First-principles data

HfO2 (space group Pca21), Si on Hf's site, charge -1, spin 1/2, about C1 symmetry, nucleus: Hf with 7 O at 2.10 to 2.25 Å, 3.28 Å from the atom with the most spin | DD-PBE0 on HSE06 geometries (remark: the electron may be partly the host's own; the isotropic part lacks core polarization) | A_iso(¹⁷⁷Hf) 11.0 MHz | ¹⁷⁷Hf dipolar HFC A_dip (A∥ = A_iso + 2A_dip) 0.81 MHz
monoclinic HfZrO₄ (hafnium zirconate) (space group Pc), Ga(Hf) center, polar orthorhombic phase, Hf and Zr in alternate (001) planes, charge -2, spin 1/2, about C1 symmetry, nucleus: Hf with 7 O at 2.01 to 2.28 Å, 3.57 Å from the atom with the most spin | DD-PBE0 on HSE06 geometries (remark: this charge is never the stable one; the isotropic part lacks core polarization) | A_iso(¹⁷⁷Hf) 2.36 MHz | ¹⁷⁷Hf dipolar HFC A_dip (A∥ = A_iso + 2A_dip) 0.70 MHz